Simulation summary

## TiN(001)/a-Al₂O₃/TiN(001) stack, Ti atom (bonded to 5 N at 2.03 to 2.14 Å and 1 O at 2.21 Å; bonded to the added O; 4.2 Å into the electrode from the electrode's outer plane) at O on N's site (4.2 Å into the electrode from the electrode's outer plane) in a stack
r²SCAN ΔSCF results
remark: atoms' shifts narrowly missed their lab check; one small model of the interface; the stack has a lower, rebuilt form
core-level Ti 2p3/2 binding energy (from the Fermi level, calibrated to one measured line): 455.08 eV
core-level Ti 2p binding-energy shift (relative to the mean line inside the electrode without the defect): -0.09 eV

## NbF₅ adsorbate on Si-terminated NbSi₂(101̄2) bearing 16.9 Nb atoms nm⁻², slab cell with a surface area of 1.53 nm²
optB88-vdW//rev-vdW-DF2 results
remark: the same calculation in rev-vdW-DF2 missed its lab check on clean surfaces; the surface itself rearranges; an adsorbed state may be short-lived; it may split as it lands; the layer has a lower arrangement that the search missed; the layer is metastable
adsorption energy (negative if bound): -5.21 eV

## aqueous cleavage of the Si-H bond of Si(OSiH3)(SiH3)2-H (a cluster model of silicon's native oxide) by acid hydrolysis with H3O⁺, plus 3 explicit H2O, etchant conc. 1 M, proceeding associatively on a path other than the lowest found
ωB97M-V/SMD//B3LYP-D4 results
remark: this method missed its lab check; a structure keeps a stray imaginary mode; probably too high, as the hydronium must stay beside the bond
Gibbs energy barrier at 25 °C (largest rise from the reactants or any minimum reached first): 129.9 kJ/mol

## alpha-Al₂O₃, Al-site Ni (Ni_Al), charge 0, spin 1/2, about C1 symmetry, nucleus: Al with 6 O at 1.84 to 1.98 Å, 3.49 Å from the atom with the most spin
r²SCAN on HSE06 geometries results
remark: the isotropic part lacks core polarization
isotropic ²⁷Al hyperfine coupling a: 3.52 MHz
axial ²⁷Al hyperfine coupling b (A∥ = a + 2b): 0.80 MHz

## substitutional Mg on the Ti site in amorphous TiSi, averaged over sites
RPBE on r²SCAN geometries results
remark: not checked against measurements; a learned potential made the glass; sites were chosen for an easy hop of the host's atom
binding energy to a neighbouring Ti vacancy (positive if they attract): 0.07 eV

## rhombohedral BaO₃Ti, Ba-site Zr (Zr_Ba)
DD-RSH-CAM results
distance from the Zr atom to its nearest neighbour, O (charge +2): 2.02 Å
displacement of the Zr atom from the lattice site (charge +2): 0.87 Å
distance from the Zr atom to its nearest neighbour, O (charge +1): 2.02 Å
displacement of the Zr atom from the lattice site (charge +1): 0.86 Å

## extra Au atom in organosilicate glass (SiCOH) with CH₂ as a quarter of its bridges, -1 charge state, Fermi level at the middle of the gap, averaged over supercells using the most stable site in each
r2SCAN meta-GGA results
remark: not checked against measurements; the glass is a bond-switching model
solution energy (against bulk Au): 2.47 eV
solution energy (against a free Au atom): -0.96 eV

## orthorhombic Hf0.5Zr0.5O2 between TiN(111) electrodes with 5.6 more O per nm², Hf atom (bonded to 6 O at 2.05 to 2.37 Å and 1 N at 2.09 Å; bonded to the added N; 2.8 Å into the orthorhombic Hf0.5Zr0.5O2 from the electrode's outer plane that the polarization points towards) at interstitial N (1.5 Å outside the electrode's outer plane that the polarization points towards) in a stack
PBEsol ΔSCF on r²SCAN geometries results
remark: atoms' shifts narrowly missed their lab check; one small model of the interface; the oxide has a head-to-head domain wall; includes a wider rearrangement of the stack; a final state screened by an electron from the metal, up to 1 eV under the poorly screened one; the oxide's binding energies are probably too high
difference of the Hf 4f binding energy from that of gaseous HfF4 (the solid's counted from the Fermi level, and the gas's from the vacuum level): -8.59 eV

## fluorinated rutile SnO₂(110) (9.3 F/nm²), reaction Sn(tfac)* + F* + Htfac(g) → Sn(tfac)2* + HF(g) (tfac = trifluoroacetylacetonate) at a top Sn atom (originally bonded to 5 O and 1 F), 1.29 nm² slab cell
HSE06-D3(BJ)//r²SCAN+rVV10 results
remark: not checked against measurements; a state may be metastable; sensitive to the slab's thickness
reaction energy of the ligand's uptake: 2.10 eV

## baddeleyite (O₂Zr), Zr-site Pb (Pb_Zr), N↑ − N↓ equivalent to 1 μB at q = -1 and 0 μB at q = -2
r2SCAN meta-GGA results
remark: one charge is never the lowest (negative U)
mass-weighted displacement ΔQ between the charge states (-1/-2): 1.64 amu^½ Å
largest displacement of an atom between the charge states (-1/-2): 0.14 Å

## trigonal Te (#152), Co interstitial (Coᵢ)
r²SCAN+rVV10 with HSE06 band edges results
remark: a lower state may be missing; this method missed its lab check
highest stable charge: 1 e
lowest stable charge: 0.00 e

## perovskite CaTiO₃ with 1 Bi and 1 K co-substituted on the Ca site in 8 formula units, most stable of the arrangements considered, mechanically free, symmetry Pm, pseudocubic a, b, c from shortest to longest
DFT (PBEsol) results
remark: not checked against measurements; the perovskite cell's tilts and polarity may come from its cation order; functionals give different space groups; includes local shifts around the defects
mean polar displacement of Ti along a: 0.000 Å
mean polar displacement of Ti along b: 0.050 Å
mean polar displacement of Ti along c: 0.185 Å

## polar orthorhombic (Pca21) HfO2 with Ce on 12.5% of the cation sites, (001) film at +2% biaxial strain, one quasi-random Hf28Ce4O64 cell, lowest unconstrained path found for polarization reversal in 32 formula units
DFT (PBEsol) results
remark: not checked against measurements; the path passes a structure below both polar states
switching barrier: 14.7 meV per formula unit

## amorphous indium gallium oxide with an atomic In:Ga ratio of 1:1, O atom (bonded to 3 In; 2.89 Å from the defect) at an O vacancy (charge +2; the missing O was bonded to 3 In and 1 Ga; nearest metals In at 2.4 Å, In at 2.5 Å, Ga at 2.7 Å, In at 2.7 Å and Ga at 3.2 Å)
HSE06 on r²SCAN geometries results
remark: such values missed their lab check; a learned potential made the glass; the structure isn't a minimum in HSE06
quadrupole coupling C_Q of ¹⁷O: 5.49 MHz

## polar orthorhombic (Pca21) Hf0.5Zr0.5O2 with Sr on 3.12% of the cation sites and W on 3.12% of the cation sites, stress-free, one quasi-random Hf15Zr15SrWO64 cell, uniform polarization reversal with oxygen crossing the cation planes, through Pbcm
DFT (PBEsol) results
remark: the same calculation in r2SCAN+rVV10 missed its lab check; real films switch at far lower fields
intrinsic coercive field from the path's steepest slope (forward): 16.5 MV/cm
intrinsic coercive field from the path's steepest slope (backward): 18.3 MV/cm

## amorphous oxide with a metal composition of In:Ga:Zn = 3:1:2, O atom (bonded to 3 In and 1 Zn; 2.95 Å from the defect) at an O vacancy (charge +2; the missing O was bonded to 4 In; nearest metals In at 2.3 Å, In at 2.4 Å, In at 2.5 Å, In at 2.6 Å and Ga at 3.5 Å)
LAK on r²SCAN geometries results
remark: such values missed their lab check; a learned potential made the glass
quadrupole coupling C_Q of ¹⁷O: 2.64 MHz